Calculated properties

Task: estimate the one-shot HSE06 on r2SCAN+rVV10 orbitals and geometries result for a free-standing (111) slab of monoclinic (P21/c) HfO2 with 4 cation layers (bare) (remark: this method missed its lab check; the k-mesh can miss a band edge).
Answer: ionisation energy (from the bulk band edge, mean of both faces) 8.11 eV

Q: What does r2SCAN+rVV10 give for a freestanding (100)-oriented Hf0.5Zr0.5O2 thin film 6 cation layers thick, cut from the ferroelectric orthorhombic Pca2_1 phase (polar axis c, Hf and Zr in alternate planes, in-plane lattice relaxed, with areas as cut, bare, faces named by its polarization as cut) (remark: not checked against measurements; the film left that phase as it relaxed, and what it became depends on the search; the k-mesh can miss a band edge)?
A: The ionisation energy (polarization's positive face) is 8.38 eV, the ionisation energy (polarization's negative face) is 8.39 eV, the electron affinity (polarization's positive face) is 3.89 eV, the electron affinity (polarization's negative face) is 3.89 eV and the calculated band gap (counting any surface states) is 4.5 eV.

Task: estimate the r2SCAN+rVV10 result for a freestanding (010)-oriented ZrO2 thin film 6 cation layers thick, cut from the ferroelectric orthorhombic Pca2_1 phase (polar axis c, with 2 × (O replaced by NH) on each face per 27 Å² cell) (remark: not checked against measurements; sensitive to the arrangement of H; the k-mesh can miss a band edge).
Answer: ionisation energy (mean of both faces) 5.61 eV, electron affinity (mean of both faces) 1.94 eV and calculated band gap (counting any surface states) 3.7 eV